Simulation summary

As measured, undoped BaO (Fm-3m) has a band gap of 3.8 eV. At the DD-RSH-CAM level, substitutional As on the O site (As_O) in rocksalt barium monoxide in Fm-3m (sublattice concentration 1/16) shows a computed widest gap near the Fermi level of 2.335 eV, a computed gap between filled and empty levels of 0.000 eV, a net spin moment of the cell of 1 μB and a largest spin moment on one atom of 0.388 μB.

According to DFT (LDA), BeAl6P2As5 in C2 (far pair) has a computed widest gap near the Fermi level of 1.135 eV and a computed gap between filled and empty levels of 0.000 eV.

Measurements on undoped HfS3 (ZrSe3 type, P21/m) find an optical gap of 2.8 eV (optical absorption). At the HSE06+D3(BJ) level, substitutional Al on the Hf site (Al_Hf) in hafnium trisulphide (HfS3) in P21/m (sublattice concentration 1/8) shows a computed widest gap near the Fermi level of 0.959 eV, a computed gap between filled and empty levels of 0.668 eV, a net spin moment of the cell of 1 μB and a largest spin moment on one atom of 0.163 μB.

At the HSE06+D3(BJ) level, substitutional Cl on the S site (Cl_S) (site 1 of 4) in ordered PtS1.6Se0.4 in P-3m1 (sublattice concentration 1/24) shows a computed widest gap near the Fermi level of 0.650 eV and a computed gap between filled and empty levels of 0.000 eV.